{"formula": "PuNi4Cd", "sg": "F-43m", "xc": "r2SCAN", "mean atoms-in-molecules (AIM) basin volume for Pu [Å^3]": 18.2, "mean atoms-in-molecules (AIM) basin volume for Ni [Å^3]": 12.8, "mean atoms-in-molecules (AIM) basin volume for Cd [Å^3]": 16.3}
{"formula": "La6BiSe4", "sg": "Cmcm", "xc": "r2SCAN+rVV10", "mean atoms-in-molecules (AIM) basin volume for La [Å^3]": 26.5, "mean atoms-in-molecules (AIM) basin volume for Bi [Å^3]": 46.6, "mean atoms-in-molecules (AIM) basin volume for Se [Å^3]": 32.5}